At the DFT-HSE06 level, FeIn2 [Fmmm, orthorhombic] (remark: not the ground state) shows a density of states within about 0.4 eV of the Fermi level of 0.324 states/eV per atom and a largest spin moment on one atom of 2.969 μB.
At the DFT-r2SCAN level, Hf2InC MAX phase (at p = 12 GPa) shows a change in volume of -7.105 %.
According to DFT-PBEsol, InGaF6 [R-3] has a static dielectric constant of 6.
At the HSE06+BSE level, Na3ScP2O8 [C2/m] shows a binding energy of the lowest direct exciton of 1.296 eV, an energy of the lowest bright exciton of 5.349 eV and a refractive index at 589 nm with excitons of 1.712.